DFT results

r²SCAN on HSE06 geometries run on monoclinic ZrO2 in P21/c, Si on Zr's site next to Si on Zr's site, charge +1, spin 1/2, about C1 symmetry, nucleus: Si with 6 O at 1.77 to 1.90 Å, part of the defect, 5.01 Å from the atom with the most spin finished: net spin on the atom (in its Voronoi cell) = 0.000 electrons
r2SCAN run on tetragonal Ta in P4₂/mnm, tetragonal, Mn hopping between interstitial positions finished: Bader charge of Mn (at the transition state) = -1.05 e, magnetic moment of Mn (at the transition state) = 0 μB, relaxation volume (at the transition state) = 15.2 Å³, shortest Mn-Ta distance (at the transition state) = 2.15 Å
r²SCAN+rVV10 run on NH₂/NH-terminated β-Si₃N₄(0001) (6.0 NH₂ nm⁻², 6.0 NH nm⁻²), band of the symmetric Si-N stretch of NH bonded to two Si (mixed with the motion of the slab's own bonds; bend of SiH bonded to two Cl and N; one mode per cell) at the reacting site after the step N-H* + SiHCl3 → N-SiHCl2* + HCl, slab model with a cell area of 1.5 nm² (remark: such values missed their lab check in r2SCAN+rVV10; the product may have lower forms; less sure, as it couples to atoms that were held) finished: harmonic wavenumber = 776 cm-1
TASK on r²SCAN geometries run on bulk BAs (F-43m) in which O substitutes for 6.25% of the As (N_O = 2.3×10²¹ cm⁻³), periodically repeated neutral impurities of C_2v symmetry, r2SCAN lattice of the pure host, spin-orbit coupling not included (remark: not checked against measurements; the valence band edge is ill-defined) finished: calculated mean energy of the second-lowest majority-spin impurity band in the gap (above the valence band edge) = 0.71 eV, calculated bottom of the second-lowest majority-spin impurity band in the gap (above the valence band edge) = 0.44 eV, calculated top of the second-lowest majority-spin impurity band in the gap (above the valence band edge) = 1.10 eV, filling of the second-lowest majority-spin impurity band in the gap = 0.0 %, share on O of the second-lowest majority-spin impurity band in the gap = 4 %, share on O's neighbors of the second-lowest majority-spin impurity band in the gap = 51 %